compound & symmetry & method & result \\
\hline
RbBiTe2 & R-3m & r2SCAN with spin-orbit coupling & spin splitting at the valence edge in r2SCAN 0.000 meV; Rashba coefficient of the valence edge in r2SCAN 0.00 eV Å; spin splitting at the conduction edge in r2SCAN 0.000 meV; Rashba coefficient of the conduction edge in r2SCAN 0.00 eV Å; valley splitting of the valence edge in r2SCAN 0.000 meV \\
cubic cesium zirconium iodide & - & r2SCAN with spin-orbit coupling & spin splitting at the valence edge in r2SCAN 0.000 meV; Rashba coefficient of the valence edge in r2SCAN 0.00 eV Å; spin splitting at the conduction edge in r2SCAN 0.000 meV; Rashba coefficient of the conduction edge in r2SCAN 0.00 eV Å; valley splitting of the valence edge in r2SCAN 0.000 meV \\
LiW2N4H3 & R3m & r2SCAN with spin-orbit coupling & spin splitting at the valence edge in r2SCAN 425 meV; spin splitting at the conduction edge in r2SCAN 40 meV; valley splitting of the valence edge in r2SCAN 425 meV \\
Hg3Ga2Te5Cl2 & Amm2 & r2SCAN with spin-orbit coupling & spin splitting at the valence edge in r2SCAN 61 meV; Rashba coefficient of the valence edge in r2SCAN 1.53 eV Å; share of the valence edge's spins on one axis in r2SCAN 97 %; overall share of the valence edge's spins on one axis in r2SCAN 96 %; spin splitting at the conduction edge in r2SCAN 47 meV \\
SrZnSnSe4 & I222 & r2SCAN with spin-orbit coupling & spin splitting at the valence edge in r2SCAN 1 meV; Rashba coefficient of the valence edge in r2SCAN 0.07 eV Å; share of the valence edge's spins on one axis in r2SCAN 90 %; overall share of the valence edge's spins on one axis in r2SCAN 64 %; spin splitting at the conduction edge in r2SCAN 0.000 meV \\
PbInSeBr & R3m & r2SCAN with spin-orbit coupling & spin splitting at the valence edge in r2SCAN 0.000 meV; Rashba coefficient of the valence edge in r2SCAN 0.18 eV Å; share of the valence edge's spins on one axis in r2SCAN 50 %; overall share of the valence edge's spins on one axis in r2SCAN 50 %; spin splitting at the conduction edge in r2SCAN 80 meV \\
SrPbS2 & P4/mmm & r2SCAN with spin-orbit coupling & spin splitting at the valence edge in r2SCAN 0.000 meV; Rashba coefficient of the valence edge in r2SCAN 0.00 eV Å; spin splitting at the conduction edge in r2SCAN 0.000 meV; Rashba coefficient of the conduction edge in r2SCAN 0.00 eV Å; valley splitting of the valence edge in r2SCAN 0.000 meV \\
Tl3BiSe3 & R3m & r2SCAN with spin-orbit coupling & spin splitting at the valence edge in r2SCAN 78 meV; Rashba coefficient of the valence edge in r2SCAN 0.55 eV Å; spin splitting at the conduction edge in r2SCAN 32 meV; Rashba coefficient of the conduction edge in r2SCAN 0.64 eV Å; share of the conduction edge's spins on one axis in r2SCAN 50 % \\
Zr3Rh2IrBi3 & P3m1 & r2SCAN with spin-orbit coupling & spin splitting at the valence edge in r2SCAN 0.000 meV; Rashba coefficient of the valence edge in r2SCAN 0.01 eV Å; spin splitting at the conduction edge in r2SCAN 1 meV; Rashba coefficient of the conduction edge in r2SCAN 0.11 eV Å; share of the conduction edge's spins on one axis in r2SCAN 50 % \\
Na2PbSCl2 & I4/mmm & r2SCAN with spin-orbit coupling & spin splitting at the valence edge in r2SCAN 0.000 meV; Rashba coefficient of the valence edge in r2SCAN 0.00 eV Å; spin splitting at the conduction edge in r2SCAN 0.000 meV; Rashba coefficient of the conduction edge in r2SCAN 0.00 eV Å; valley splitting of the valence edge in r2SCAN 0.000 meV \\
KZnSb & P-6m2 & r2SCAN with spin-orbit coupling & spin splitting at the valence edge in r2SCAN 0.000 meV; Rashba coefficient of the valence edge in r2SCAN 0.00 eV Å; spin splitting at the conduction edge in r2SCAN 0.000 meV; Rashba coefficient of the conduction edge in r2SCAN 0.02 eV Å; valley splitting of the valence edge in r2SCAN 0.000 meV \\
KI3Cl2 & P2_1/m & r2SCAN with spin-orbit coupling & spin splitting at the valence edge in r2SCAN 0.000 meV; Rashba coefficient of the valence edge in r2SCAN 0.00 eV Å; spin splitting at the conduction edge in r2SCAN 0.000 meV; Rashba coefficient of the conduction edge in r2SCAN 0.00 eV Å; valley splitting of the valence edge in r2SCAN 0.000 meV \\
Cs2Tl2V2O7 & P-3m1 & r2SCAN with spin-orbit coupling & spin splitting at the valence edge in r2SCAN 0.000 meV; Rashba coefficient of the valence edge in r2SCAN 0.00 eV Å; spin splitting at the conduction edge in r2SCAN 0.000 meV; Rashba coefficient of the conduction edge in r2SCAN 0.00 eV Å; valley splitting of the valence edge in r2SCAN 0.000 meV \\
SbSeI & C2/m & r2SCAN with spin-orbit coupling & spin splitting at the valence edge in r2SCAN 0.000 meV; Rashba coefficient of the valence edge in r2SCAN 0.00 eV Å; spin splitting at the conduction edge in r2SCAN 0.000 meV; Rashba coefficient of the conduction edge in r2SCAN 0.00 eV Å; valley splitting of the valence edge in r2SCAN 0.000 meV \\
LaCuTeSe & P2_1/m & r2SCAN with spin-orbit coupling & spin splitting at the valence edge in r2SCAN 0.000 meV; Rashba coefficient of the valence edge in r2SCAN 0.00 eV Å; spin splitting at the conduction edge in r2SCAN 0.000 meV; Rashba coefficient of the conduction edge in r2SCAN 0.00 eV Å; valley splitting of the valence edge in r2SCAN 0.000 meV \\
BaCd2As2 & P-3m1 & r2SCAN with spin-orbit coupling & spin splitting at the valence edge in r2SCAN 0.000 meV; Rashba coefficient of the valence edge in r2SCAN 0.00 eV Å; spin splitting at the conduction edge in r2SCAN 0.000 meV; Rashba coefficient of the conduction edge in r2SCAN 0.00 eV Å; valley splitting of the valence edge in r2SCAN 0.000 meV \\
HgTh2N2Se2 & P42/nmc & r2SCAN with spin-orbit coupling & spin splitting at the valence edge in r2SCAN 0.000 meV; Rashba coefficient of the valence edge in r2SCAN 0.00 eV Å; spin splitting at the conduction edge in r2SCAN 0.000 meV; Rashba coefficient of the conduction edge in r2SCAN 0.00 eV Å; valley splitting of the valence edge in r2SCAN 0.000 meV \\
Cd3PI3 & Pm & r2SCAN with spin-orbit coupling & spin splitting at the valence edge in r2SCAN 1 meV; Rashba coefficient of the valence edge in r2SCAN 0.14 eV Å; share of the valence edge's spins on one axis in r2SCAN 99 %; overall share of the valence edge's spins on one axis in r2SCAN 90 %; spin splitting at the conduction edge in r2SCAN 3 meV \\
Lu2CI2 & P-3m1 & r2SCAN with spin-orbit coupling & spin splitting at the valence edge in r2SCAN 0.000 meV; Rashba coefficient of the valence edge in r2SCAN 0.00 eV Å; spin splitting at the conduction edge in r2SCAN 0.000 meV; Rashba coefficient of the conduction edge in r2SCAN 0.00 eV Å; valley splitting of the valence edge in r2SCAN 0.000 meV \\
K3AgCl4 & R3m & r2SCAN with spin-orbit coupling & spin splitting at the valence edge in r2SCAN 0.000 meV; Rashba coefficient of the valence edge in r2SCAN 0.04 eV Å; spin splitting at the conduction edge in r2SCAN 0.000 meV; Rashba coefficient of the conduction edge in r2SCAN 0.04 eV Å; valley splitting of the valence edge in r2SCAN 0.000 meV \\
Tl3AsS3 & R3m & r2SCAN with spin-orbit coupling & spin splitting at the valence edge in r2SCAN 0.000 meV; Rashba coefficient of the valence edge in r2SCAN 0.03 eV Å; spin splitting at the conduction edge in r2SCAN 5 meV; Rashba coefficient of the conduction edge in r2SCAN 0.21 eV Å; share of the conduction edge's spins on one axis in r2SCAN 50 % \\
bismuth sulfoiodide & Pmmn & r2SCAN with spin-orbit coupling & spin splitting at the valence edge in r2SCAN 0.000 meV; Rashba coefficient of the valence edge in r2SCAN 0.00 eV Å; spin splitting at the conduction edge in r2SCAN 0.000 meV; Rashba coefficient of the conduction edge in r2SCAN 0.00 eV Å; valley splitting of the valence edge in r2SCAN 0.000 meV \\
Li2BiO2(OH) & P2_1/m & r2SCAN with spin-orbit coupling & spin splitting at the valence edge in r2SCAN 0.000 meV; Rashba coefficient of the valence edge in r2SCAN 0.00 eV Å; spin splitting at the conduction edge in r2SCAN 0.000 meV; Rashba coefficient of the conduction edge in r2SCAN 0.00 eV Å; valley splitting of the valence edge in r2SCAN 0.000 meV \\
Ga7Ge2Sb9H2 & Amm2 & r2SCAN with spin-orbit coupling & spin splitting at the valence edge in r2SCAN 7 meV; Rashba coefficient of the valence edge in r2SCAN 0.62 eV Å; share of the valence edge's spins on one axis in r2SCAN 99 %; overall share of the valence edge's spins on one axis in r2SCAN 99 %; spin splitting at the conduction edge in r2SCAN 9 meV \\